Simulation summary

[r2SCAN] ordered NbW0.25Mo0.75 (P4/mmm, no. 123), (100) face, terminated by half a layer of Nb, with WMo3 beneath: change in distance of the outermost Nb atoms from the slab midplane on relaxation = -0.22 angstrom